Calculated properties

| formula | space group | theory | result |
|---|---|---|---|
| monoclinic Ba5In4 | C2/m, monoclinic | r2SCAN meta-GGA | mean Bader charge (Ba) 1.04 e; mean Bader charge (In) -1.29 e |
| rhombohedral ScHfPSe | R3m, rhombohedral | r2SCAN meta-GGA | mean Bader charge (Sc) 1.55 e; mean Bader charge (Hf) 1.79 e; mean Bader charge (P) -1.99 e; mean Bader charge (Se) -1.35 e |
| monoclinic BiTeS | C2/m, monoclinic | r2SCAN+rVV10 | mean Bader charge (Bi) 1.18 e; mean Bader charge (Te) -0.30 e; mean Bader charge (S) -0.87 e |
| orthorhombic Y3MgRhIr2In2 | Amm2, orthorhombic | r2SCAN meta-GGA | mean Bader charge (Y) 1.68 e; mean Bader charge (Mg) 1.45 e; mean Bader charge (Rh) -1.88 e; mean Bader charge (Ir) -2.28 e; mean Bader charge (In) -0.02 e |